* CsScS2 [#160]: r2SCAN+rVV10+SOC electron effective mass 0.62 electron masses
* Sc2CF2 [#166]: DFT (LDA) electron effective mass 0.65 electron masses
* Sc2GaF9 [P-3m1]: DFT (LDA) (remark: doubtful) electron effective mass 3.66 electron masses
* Ti2OsRu3Si2 [#224]: MS-PBEl (remark: doubtful: the gap is so narrow that the bands may be inverted) electron effective mass 0.43 electron masses
* SnPt2Se6 [P-31m], sheet, 1 layer: HSEsol electron effective mass 0.47 electron masses
* ordered Mg0.25Cd0.75S0.5Se0.5 [#160]: DFT-r2SCAN electron effective mass 0.15 electron masses
* RbK2I3 [#71]: r2SCAN+rVV10+SOC electron effective mass 0.34 electron masses
* La2PbI2 [#166]: rVV10 (remark: doubtful: the gap is so narrow that the bands may be inverted) electron effective mass 0.31 electron masses
* CsCdTlCl6 [P312]: SCAN+rVV10 electron effective mass 1.12 electron masses
* RbGa2F7 [#65]: DFT-HSE06 electron effective mass 0.46 electron masses
* BaSr2Zr2PbO9 [#156]: DFT-r2SCAN electron effective mass 0.66 electron masses
* Cs4RuO4 [#87]: DFT-r2SCAN (remark: not the ground state; doubtful) electron effective mass 5.46 electron masses